Simulation summary

* amorphous Ga2O3, O atom (bonded to 3 Ga; 2.77 Å from the defect) at interstitial H (charge -1; as a hydroxyl; nearest metals Ga at 2.4 Å, Ga at 2.6 Å, Ga at 3.0 Å, Ga at 3.4 Å and Ga at 3.4 Å): r2SCAN (remark: such values missed their lab check; a learned potential made the glass; metals trap two of the electrons; includes a lasting rearrangement of the glass) nuclear quadrupole coupling constant C_Q of ¹⁷O 4.93 MHz, asymmetry η<sub>Q</sub> of the quadrupole coupling tensor 0.71
* α-cristobalite SiO<sub>2</sub>(101) with single silanols (one OH per surface Si) at 4.9 per nm², reaction Ni(CO)4 → Ni(CO)3* + CO (neutral ligand's displacement), lateral cell area of 1.63 nm²: RPBE//r²SCAN+rVV10 (remark: not checked against measurements) pre-reaction adsorption energy, negative when bound 0.26 eV, net reaction energy including product desorption, from separated reactants to separated products 1.15 eV, reaction energy from separated reactants to separated products, best site found 1.15 eV, pre-desorption reaction energy, from separated reactants to adsorbed products 1.37 eV, energy cost of desorbing the gaseous product from the surface -0.22 eV